Computed values

According to SOGGA, C16H12N8Se2 [P-1] (remark: doubtful) has a me* of 5.16 mₑ.

At the SevenNet-0 (machine-learned potential) level, Hf4BN3 [Pm-3m] shows a longitudinal wave speed cL in a polycrystal of 5.868 km/s, a transverse wave speed cT in a polycrystalline solid of 3.094 km/s and a Debye temperature derived from elastic moduli of 446.9 K.